DFT results

[r²SCAN] In5Ga3As8 (space group Pm): ΔE relative to the Pmm2 ordered structure (38% unlike pairs) = 4.624 meV per atom